Calculated properties

Al₃CuRu₂ [P4/mmm], neutral O in an interstitial position, 24-atom cell by LDA (remark: doubtful) → mean density of states in a window of roughly ±0.4 eV centred on EF 0.366 states/eV per atom
GaPtSc [Pnma], substitutional Ta on the Sc site, 1 in 8 by GGA-PBEsol → mean density of states in a window of roughly ±0.4 eV centred on EF 0.501 states/eV per atom
Ag₂STe₂ [C2/m] by GGA-PBEsol → mean density of states in a window of roughly ±0.4 eV centred on EF 0.391 states/eV per atom
rutile iridium oxide by BEEF-vdW → mean density of states in a window of roughly ±0.4 eV centred on EF 0.515 states/eV per atom
Se₂Te₄Zr₃ [P-3m1], substitutional Bi on the Se site, 1 in 8 by r²SCAN+D3(BJ) → mean density of states in a window of roughly ±0.4 eV centred on EF 0.263 states/eV per atom
Au₄CaNb₁₁ [Cc], far pair by GGA-PBEsol → mean density of states in a window of roughly ±0.4 eV centred on EF 1.002 states/eV per atom, E_int of the pair (< 0 for attraction) -0.032 eV
CuPdZn₂ [P4/mmm], substitutional Pt on the Pd site, 1 in 8 by HSE03 → mean density of states in a window of roughly ±0.4 eV centred on EF 0.289 states/eV per atom
CoRuNi4Cu6 [Cm] by HSE12s → mean density of states in a window of roughly ±0.4 eV centred on EF 0.274 states/eV per atom, spin polarization near EF -26.16 %, largest single-site spin moment (m_max) 2.513 μB
rock-salt ScS [Fm-3m], B substituting for S, 3.7% B by r²SCAN → mean density of states in a window of roughly ±0.4 eV centred on EF 0.478 states/eV per atom
W₂N₃ (ditungsten trinitride) [P6₃/mmc], substitutional Cr on the W site, 1 in 16 by r²SCAN+rVV10 → mean density of states in a window of roughly ±0.4 eV centred on EF 0.374 states/eV per atom
Mo₄Ti₇VZr₄ [C2/m], far pair by r²SCAN (remark: doubtful: the cells may differ in a second way, such as a distortion that only some of them made, so their differences needn't come from the stated change) → mean density of states in a window of roughly ±0.4 eV centred on EF 1.284 states/eV per atom, E_int of the pair (< 0 for attraction) -0.044 eV
Al₂Cu₂IrNiTi₂ [P-4m2] by r²SCAN → mean density of states in a window of roughly ±0.4 eV centred on EF 0.538 states/eV per atom
TiCr2 [Fd-3m], Ag substituting for Ti, 25% Ag by LDA → mean density of states in a window of roughly ±0.4 eV centred on EF 1.064 states/eV per atom
CrTaC2 [R-3m] by optB86b-vdW → mean density of states in a window of roughly ±0.4 eV centred on EF 0.574 states/eV per atom, spin polarization near EF 35.11 %, largest single-site spin moment (m_max) 1.719 μB
CoMgZn₁₂ [C2/m] by GGA-PBEsol → mean density of states in a window of roughly ±0.4 eV centred on EF 0.264 states/eV per atom, Voigt–Reuss–Hill shear modulus 43.50 GPa, E_VRH 113.2 GPa, Poisson's ratio (Voigt–Reuss–Hill average) 0.301, polycrystalline P-wave velocity 4.570 km s⁻¹, polycrystalline transverse sound velocity 2.438 km s⁻¹
CoSbTe [P21/c] by LDA (remark: doubtful: the average over energy may be far from the value at the Fermi level itself, and can even change the other way) → mean density of states in a window of roughly ±0.4 eV centred on EF 0.372 states/eV per atom